First-principles data

At the r²SCAN level, Na2PtSe2 (Cmc21) shows a vibrational free energy at 50 K of 25 meV atom⁻¹, a vibrational free energy at 100 K of 20 meV atom⁻¹, a vibrational free energy at 200 K of -3 meV atom⁻¹, a vibrational free energy at 298 K of -38 meV atom⁻¹, a vibrational free energy at 600 K of -187 meV atom⁻¹ and a vibrational free energy at 1000 K of -444 meV atom⁻¹.

At the r²SCAN+rVV10 level, HgGa2Se2 (R-3m) (remark: At 298 K the displacement of Hg is too large for harmonic theory to hold) shows a vibrational free energy at 50 K of 22 meV atom⁻¹, a vibrational free energy at 100 K of 13 meV atom⁻¹, a vibrational free energy at 200 K of -19 meV atom⁻¹, a vibrational free energy at 298 K of -61 meV atom⁻¹, a vibrational free energy at 600 K of -234 meV atom⁻¹ and a vibrational free energy at 1000 K of -523 meV atom⁻¹.

At the r²SCAN level, B20 FeGe (P213) shows a vibrational free energy at 50 K of 33 meV atom⁻¹, a vibrational free energy at 100 K of 30 meV atom⁻¹, a vibrational free energy at 200 K of 14 meV atom⁻¹, a vibrational free energy at 298 K of -13 meV atom⁻¹, a vibrational free energy at 600 K of -139 meV atom⁻¹ and a vibrational free energy at 1000 K of -365 meV atom⁻¹.

According to r²SCAN, trivanadium tetrasulfide (V3S4) (P63/m, No. 176) has a vibrational free energy at 50 K of 46 meV atom⁻¹, a vibrational free energy at 100 K of 44 meV atom⁻¹, a vibrational free energy at 200 K of 33 meV atom⁻¹, a vibrational free energy at 298 K of 13 meV atom⁻¹, a vibrational free energy at 600 K of -91 meV atom⁻¹ and a vibrational free energy at 1000 K of -287 meV atom⁻¹.

According to r²SCAN, Ba2CuAuO4 (P4/mmm, No. 123) has a vibrational free energy at 50 K of 42 meV atom⁻¹, a vibrational free energy at 100 K of 38 meV atom⁻¹, a vibrational free energy at 200 K of 21 meV atom⁻¹, a vibrational free energy at 298 K of -6 meV atom⁻¹, a vibrational free energy at 600 K of -129 meV atom⁻¹ and a vibrational free energy at 1000 K of -350 meV atom⁻¹.

At the r²SCAN level, CaAg2MgF6 (P21/c, No. 14) shows a vibrational free energy at 50 K of 41 meV atom⁻¹, a vibrational free energy at 100 K of 38 meV atom⁻¹, a vibrational free energy at 200 K of 21 meV atom⁻¹, a vibrational free energy at 298 K of -6 meV atom⁻¹, a vibrational free energy at 600 K of -128 meV atom⁻¹ and a vibrational free energy at 1000 K of -347 meV atom⁻¹.

According to r²SCAN+U, Ba2CoB6O12 (R-3, No. 148) has a vibrational free energy at 50 K of 107 meV atom⁻¹, a vibrational free energy at 100 K of 105 meV atom⁻¹, a vibrational free energy at 200 K of 97 meV atom⁻¹, a vibrational free energy at 298 K of 83 meV atom⁻¹, a vibrational free energy at 600 K of 11 meV atom⁻¹ and a vibrational free energy at 1000 K of -134 meV atom⁻¹.

At the r²SCAN level, NaBiO2 (C2/c) shows a vibrational free energy at 50 K of 44 meV atom⁻¹, a vibrational free energy at 100 K of 40 meV atom⁻¹, a vibrational free energy at 200 K of 23 meV atom⁻¹, a vibrational free energy at 298 K of -3 meV atom⁻¹, a vibrational free energy at 600 K of -122 meV atom⁻¹ and a vibrational free energy at 1000 K of -339 meV atom⁻¹.

According to r²SCAN, MgBe2P2 (P-3m1) has a vibrational free energy at 50 K of 62 meV atom⁻¹, a vibrational free energy at 100 K of 61 meV atom⁻¹, a vibrational free energy at 200 K of 53 meV atom⁻¹, a vibrational free energy at 298 K of 38 meV atom⁻¹, a vibrational free energy at 600 K of -46 meV atom⁻¹ and a vibrational free energy at 1000 K of -214 meV atom⁻¹.

At the r²SCAN level, Zr2TaC2 (C2/c, No. 15) shows a vibrational free energy at 50 K of 62 meV atom⁻¹, a vibrational free energy at 100 K of 61 meV atom⁻¹, a vibrational free energy at 200 K of 50 meV atom⁻¹, a vibrational free energy at 298 K of 32 meV atom⁻¹, a vibrational free energy at 600 K of -59 meV atom⁻¹ and a vibrational free energy at 1000 K of -237 meV atom⁻¹.

According to r²SCAN+U, Mn2NbO3(PO4) (Cm, No. 8) has a vibrational free energy at 50 K of 77 meV atom⁻¹, a vibrational free energy at 100 K of 75 meV atom⁻¹, a vibrational free energy at 200 K of 65 meV atom⁻¹, a vibrational free energy at 298 K of 49 meV atom⁻¹, a vibrational free energy at 600 K of -36 meV atom⁻¹ and a vibrational free energy at 1000 K of -202 meV atom⁻¹.

At the r²SCAN level, MgGaSb (Pnma, No. 62) shows a vibrational free energy at 50 K of 20 meV atom⁻¹, a vibrational free energy at 100 K of 13 meV atom⁻¹, a vibrational free energy at 200 K of -15 meV atom⁻¹, a vibrational free energy at 298 K of -55 meV atom⁻¹, a vibrational free energy at 600 K of -221 meV atom⁻¹ and a vibrational free energy at 1000 K of -501 meV atom⁻¹.

At the r²SCAN level, PtS (P42/mmc) shows a vibrational free energy at 50 K of 46 meV atom⁻¹, a vibrational free energy at 100 K of 42 meV atom⁻¹, a vibrational free energy at 200 K of 27 meV atom⁻¹, a vibrational free energy at 298 K of 3 meV atom⁻¹, a vibrational free energy at 600 K of -112 meV atom⁻¹ and a vibrational free energy at 1000 K of -322 meV atom⁻¹.

At the r²SCAN+rVV10 level, BaYCuTe3 (Cmcm) shows a vibrational free energy at 50 K of 18 meV atom⁻¹, a vibrational free energy at 100 K of 10 meV atom⁻¹, a vibrational free energy at 200 K of -19 meV atom⁻¹, a vibrational free energy at 298 K of -60 meV atom⁻¹, a vibrational free energy at 600 K of -231 meV atom⁻¹ and a vibrational free energy at 1000 K of -518 meV atom⁻¹.

According to r²SCAN+U, LaMoO4 (Cmcm, No. 63) has a vibrational free energy at 50 K of 62 meV atom⁻¹, a vibrational free energy at 100 K of 60 meV atom⁻¹, a vibrational free energy at 200 K of 49 meV atom⁻¹, a vibrational free energy at 298 K of 29 meV atom⁻¹, a vibrational free energy at 600 K of -67 meV atom⁻¹ and a vibrational free energy at 1000 K of -249 meV atom⁻¹.

At the r²SCAN+rVV10 level, C12H16N6Zn (Fddd, No. 70) shows a vibrational free energy at 50 K of 214 meV atom⁻¹, a vibrational free energy at 100 K of 213 meV atom⁻¹, a vibrational free energy at 200 K of 208 meV atom⁻¹, a vibrational free energy at 298 K of 198 meV atom⁻¹, a vibrational free energy at 600 K of 150 meV atom⁻¹ and a vibrational free energy at 1000 K of 50 meV atom⁻¹.

According to r²SCAN, PtGaCrO6 (P42nm) has a vibrational free energy at 50 K of 76 meV atom⁻¹, a vibrational free energy at 100 K of 76 meV atom⁻¹, a vibrational free energy at 200 K of 69 meV atom⁻¹, a vibrational free energy at 298 K of 57 meV atom⁻¹, a vibrational free energy at 600 K of -16 meV atom⁻¹ and a vibrational free energy at 1000 K of -166 meV atom⁻¹.

At the r²SCAN level, AgBiOSe (P4/nmm, No. 129) shows a vibrational free energy at 50 K of 27 meV atom⁻¹, a vibrational free energy at 100 K of 21 meV atom⁻¹, a vibrational free energy at 200 K of -5 meV atom⁻¹, a vibrational free energy at 298 K of -42 meV atom⁻¹, a vibrational free energy at 600 K of -197 meV atom⁻¹ and a vibrational free energy at 1000 K of -461 meV atom⁻¹.

At the r²SCAN level, Ca4Ag3F12 (Im-3, No. 204) shows a vibrational free energy at 50 K of 37 meV atom⁻¹, a vibrational free energy at 100 K of 33 meV atom⁻¹, a vibrational free energy at 200 K of 15 meV atom⁻¹, a vibrational free energy at 298 K of -13 meV atom⁻¹, a vibrational free energy at 600 K of -142 meV atom⁻¹ and a vibrational free energy at 1000 K of -370 meV atom⁻¹.

According to r²SCAN+rVV10, CuI (P-3m1) has a vibrational free energy at 50 K of 16 meV atom⁻¹, a vibrational free energy at 100 K of 7 meV atom⁻¹, a vibrational free energy at 200 K of -25 meV atom⁻¹, a vibrational free energy at 298 K of -68 meV atom⁻¹, a vibrational free energy at 600 K of -247 meV atom⁻¹ and a vibrational free energy at 1000 K of -545 meV atom⁻¹.

According to r²SCAN+U, ZnMnCr2F8 (C2/m, No. 12) has a vibrational free energy at 50 K of 47 meV atom⁻¹, a vibrational free energy at 100 K of 45 meV atom⁻¹, a vibrational free energy at 200 K of 32 meV atom⁻¹, a vibrational free energy at 298 K of 10 meV atom⁻¹, a vibrational free energy at 600 K of -97 meV atom⁻¹ and a vibrational free energy at 1000 K of -298 meV atom⁻¹.

At the r²SCAN level, Sr3UZr2N6 (C2/m) shows a vibrational free energy at 50 K of 52 meV atom⁻¹, a vibrational free energy at 100 K of 50 meV atom⁻¹, a vibrational free energy at 200 K of 39 meV atom⁻¹, a vibrational free energy at 298 K of 19 meV atom⁻¹, a vibrational free energy at 600 K of -81 meV atom⁻¹ and a vibrational free energy at 1000 K of -271 meV atom⁻¹.

According to r²SCAN, ZnGeAsP (Cc, No. 9) has a vibrational free energy at 50 K of 39 meV atom⁻¹, a vibrational free energy at 100 K of 36 meV atom⁻¹, a vibrational free energy at 200 K of 20 meV atom⁻¹, a vibrational free energy at 298 K of -6 meV atom⁻¹, a vibrational free energy at 600 K of -127 meV atom⁻¹ and a vibrational free energy at 1000 K of -346 meV atom⁻¹.

According to r²SCAN, Sc3GaO (Cmcm) has a vibrational free energy at 50 K of 43 meV atom⁻¹, a vibrational free energy at 100 K of 41 meV atom⁻¹, a vibrational free energy at 200 K of 29 meV atom⁻¹, a vibrational free energy at 298 K of 7 meV atom⁻¹, a vibrational free energy at 600 K of -102 meV atom⁻¹ and a vibrational free energy at 1000 K of -305 meV atom⁻¹.

According to r²SCAN, V3GeC (Cmcm, No. 63) has a vibrational free energy at 50 K of 59 meV atom⁻¹, a vibrational free energy at 100 K of 58 meV atom⁻¹, a vibrational free energy at 200 K of 48 meV atom⁻¹, a vibrational free energy at 298 K of 31 meV atom⁻¹, a vibrational free energy at 600 K of -61 meV atom⁻¹ and a vibrational free energy at 1000 K of -239 meV atom⁻¹.

At the r²SCAN level, AgPd(SO4)2 (C2/m) shows a vibrational free energy at 50 K of 85 meV atom⁻¹, a vibrational free energy at 100 K of 82 meV atom⁻¹, a vibrational free energy at 200 K of 71 meV atom⁻¹, a vibrational free energy at 298 K of 54 meV atom⁻¹, a vibrational free energy at 600 K of -33 meV atom⁻¹ and a vibrational free energy at 1000 K of -200 meV atom⁻¹.

At the r²SCAN level, Mg4Ir7As6 (Im-3m, No. 229) shows a vibrational free energy at 50 K of 30 meV atom⁻¹, a vibrational free energy at 100 K of 26 meV atom⁻¹, a vibrational free energy at 200 K of 7 meV atom⁻¹, a vibrational free energy at 298 K of -23 meV atom⁻¹, a vibrational free energy at 600 K of -159 meV atom⁻¹ and a vibrational free energy at 1000 K of -398 meV atom⁻¹.

According to r²SCAN, MgZr2N (R-3m) has a vibrational free energy at 50 K of 46 meV atom⁻¹, a vibrational free energy at 100 K of 44 meV atom⁻¹, a vibrational free energy at 200 K of 32 meV atom⁻¹, a vibrational free energy at 298 K of 10 meV atom⁻¹, a vibrational free energy at 600 K of -97 meV atom⁻¹ and a vibrational free energy at 1000 K of -297 meV atom⁻¹.

At the r²SCAN level, Sc3AlN2 (P63/mmc) shows a vibrational free energy at 50 K of 60 meV atom⁻¹, a vibrational free energy at 100 K of 59 meV atom⁻¹, a vibrational free energy at 200 K of 51 meV atom⁻¹, a vibrational free energy at 298 K of 35 meV atom⁻¹, a vibrational free energy at 600 K of -51 meV atom⁻¹ and a vibrational free energy at 1000 K of -222 meV atom⁻¹.

According to r²SCAN, Sr2FeH6 (Fm-3m, No. 225) has a vibrational free energy at 50 K of 143 meV atom⁻¹, a vibrational free energy at 100 K of 142 meV atom⁻¹, a vibrational free energy at 200 K of 135 meV atom⁻¹, a vibrational free energy at 298 K of 124 meV atom⁻¹, a vibrational free energy at 600 K of 66 meV atom⁻¹ and a vibrational free energy at 1000 K of -54 meV atom⁻¹.

At the r²SCAN+U level, K2LiMnO4 (C2/m) shows a vibrational free energy at 50 K of 60 meV atom⁻¹, a vibrational free energy at 100 K of 58 meV atom⁻¹, a vibrational free energy at 200 K of 45 meV atom⁻¹, a vibrational free energy at 298 K of 24 meV atom⁻¹, a vibrational free energy at 600 K of -78 meV atom⁻¹ and a vibrational free energy at 1000 K of -268 meV atom⁻¹.

According to r²SCAN+rVV10, Ag2HgGeTeS3 (Cm, No. 8) has a vibrational free energy at 50 K of 27 meV atom⁻¹, a vibrational free energy at 100 K of 19 meV atom⁻¹, a vibrational free energy at 200 K of -8 meV atom⁻¹, a vibrational free energy at 298 K of -46 meV atom⁻¹, a vibrational free energy at 600 K of -205 meV atom⁻¹ and a vibrational free energy at 1000 K of -476 meV atom⁻¹.